Formula; Case; Theory; Remark; Result
Σ5 (001) twist grain boundary in rock-salt HfN; -; PBEsol + Landauer transport; the same calculation in r2SCAN missed its lab check on pure metals' clean boundaries; "RA product 1.29 fΩ m²; 1 − T̄ (T̄ = mean electron transmission probability) 57.9 %; Landauer conductance divided by cross-sectional area 0.4490 ×10¹⁵ S/m²"
interface between N-terminated rocksalt TaN(111) and fcc Al(111); written bottom/top, 13:16 surface unit cells matched, mismatch strain up to 0.4%, each crystal twisted by 14° from the previous one (close-packed rows); r2SCAN + Landauer transport; "this method missed its lab check on sharp joins of pure metals; an idealized interface; a layer is distorted or partly rebuilt"; "RA product 4.73 fΩ m²; Landauer conductance divided by cross-sectional area 0.1856 ×10¹⁵ S/m²"
the Ti-terminated C49 TiSi2(010) / 7 atomic planes of Ta-terminated rock-salt TaN(111) / Ti-terminated C49 TiSi2(010) junction; listed from the bottom up, matched at 8:12:8 surface cells, strained by up to 2.9%, each crystal's close-packed rows turned from the last one's by 11° then 11°; r2SCAN + Landauer transport; "this method missed its lab check on sharp joins of pure metals; an idealized interface; may not be converged"; "RA product 14.5 fΩ m²; 1 − T̄ (T̄ = mean electron transmission probability) 76.4 %; Landauer conductance divided by cross-sectional area 0.05279 ×10¹⁵ S/m²"